First-principles data

amorphous SiO2 slab with 4.1 Si-bound CH3 groups per nm² of surface, etch step (*O)3Si(CH3) + H2O(g) → (*O)2Si(CH3)(OH) + *OH (H2O breaking the Si-O back bond), scission of the 1.62 Å bond at the Si with starting bonds Si-O 1.62, 1.64, 1.67 Å and Si-C 1.85 Å, in-plane cell area 1.45 nm²; HSE06-D3(BJ)//r²SCAN+rVV10 (remark: r2SCAN+rVV10 missed its lab check on barriers; may include the release of crowding strain; one patch of a glass that a learned potential made; one site of one small amorphous model); intrinsic activation barrier (referenced to the adsorbed reactants): 1.53 eV; barrier height relative to the separated reactants: 1.19 eV; reverse activation barrier: 0.87 eV